DFT results

We ran HSE06+D3(BJ) on germanium diselenide in C222, no. 21 (constrained to the SiSe2 lattice) (remark: doubtful) and found that its calculated band gap is 0.6 eV. When unstrained GeSe2 (amorphous) is measured, the optical gap is 2.2 eV (optical absorption).

We ran HSE on In2NAs in P3m1 (+3% biaxial strain in the (10-10) plane, other dimensions held) and found that its calculated band gap is 0.0 eV.

When Zn4Be4S5Se3 in P3m1, no. 156 is calculated with r²SCAN, the hole eff. mass (directional harmonic avg.) is 0.460 m_0.

When NiRhCaGe2 in I-4m2, no. 119 (constrained to the CaRhNiSi2 lattice) is calculated with HSE, the lowest q = 0 optical phonon frequency ν_opt (minus sign if imaginary) is 143.2 cm^-1.